DFT results

formula; symmetry; theory; G [GPa]; Young's modulus (Y) [GPa]
BaTl2Pb4; C2/m; DFT-r2SCAN; 5; 14
ZrTa2C3; P-3m1; DFT-r2SCAN; 216; 523